Computed values

Compound & Space group & Theory & Remark & Formation energy [eV per atom] \\
\hline
Ga2AlN3 & C2221 & HSE & - & -0.9 \\
Sc4SbTe2Se & I4/mmm & GGA-PBEsol & - & -1.2 \\
Cs4AuI2Cl & P-1 & PBEsol+D3 & doubtful: it includes the strain energy of another functional's geometry & -1.6 \\
Zn3S2Se & P-4m2 & r²SCAN & - & -0.9 \\